## Sc2PBr (No. 123)
DFT-PBEsol results
formation energy from the elements: -1.01 eV/atom

## Ta2Nb4S15 (No. 8)
rSCAN results
remark: doubtful: it includes the strain energy of another functional's geometry
formation energy from the elements: -0.83 eV/atom

## Sc2AlP3 (No. 187)
vdW-DF-cx results
formation energy from the elements: -1.05 eV/atom

## ZrCrN2 (No. 123)
PET-OMat-S (machine-learned potential) results
formation energy from the elements: -1.06 eV/atom

## NiBr2 (No. 164), initialized in the C2/m phase
DFT-r2SCAN results
remark: doubtful: it includes the strain energy of another functional's geometry
formation energy from the elements: -0.82 eV/atom
expt.: formation enthalpy = -212 kJ/mol, or -0.732 eV/atom (CdI2 type)

## Sr2TiSnO6 (No. 225)
DFT-r2SCAN results
formation energy from the elements: -2.99 eV/atom

## ordered Sn0.5Ge0.25Si0.25 (No. 160)
WC results
remark: doubtful: it includes the strain energy of another functional's geometry
formation energy from the elements: 0.07 eV/atom

## MoReS4 (P-6m2)
DFT-r2SCAN results
remark: doubtful: it includes the strain energy of another functional's geometry
formation energy from the elements: -0.65 eV/atom

## GaAlSe3 (No. 148)
DFT (LDA) results
formation energy from the elements: -0.68 eV/atom

## TiCo2Cu (No. 156)
MACE-MPA-0 (machine-learned potential) results
formation energy from the elements: 0.05 eV/atom

## PtNiGeSi (No. 31)
DFT-r2SCAN results
remark: doubtful: it includes the strain energy of another functional's geometry
formation energy from the elements: -0.47 eV/atom

## RuNbSe4 (No. 187)
rev-vdW-DF2 results
formation energy from the elements: -0.51 eV/atom

## ordered Sr0.5Ca0.5TaO3 (No. 123)
vdW-DF-cx results
formation energy from the elements: -3.10 eV/atom

## Sc2NAs (No. 156)
DFT-PBEsol results
formation energy from the elements: -1.09 eV/atom

## Co2AlNi (No. 47)
DFT-PBE results
formation energy from the elements: -0.17 eV/atom

## ScBa2TaO6 (No. 123), P4/mmm-type order, 67% pairs of dissimilar atoms
MACE-MPA-0 (machine-learned potential) results
formation energy from the elements: -3.30 eV/atom

## Nb2Se3S, sheet
DFT-PBE results
formation energy from the elements: -0.91 eV/atom

## CuCd2GaS4 (No. 121)
DFT-PBE results
formation energy from the elements: -0.60 eV/atom

## ReTe2 (No. 62)
DFT-r2SCAN results
remark: doubtful: it includes the strain energy of another functional's geometry
formation energy from the elements: 0.01 eV/atom

## Cs2ZrBr3I3 (No. 160)
WC results
remark: doubtful: it includes the strain energy of another functional's geometry
formation energy from the elements: -1.64 eV/atom

## GaGe2InTe5 (No. 156)
rev-vdW-DF2 results
formation energy from the elements: -0.15 eV/atom

## SrCaScReO6 (F-43m)
DFT-PBE results
remark: doubtful: it includes the strain energy of another functional's geometry
formation energy from the elements: -2.60 eV/atom

## Mn6ZnGeC2 (No. 123)
DFT-PBE results
remark: doubtful: it includes the strain energy of another functional's geometry
formation energy from the elements: -0.04 eV/atom

## AgTe (No. 216)
DFT-PBE results
formation energy from the elements: 0.07 eV/atom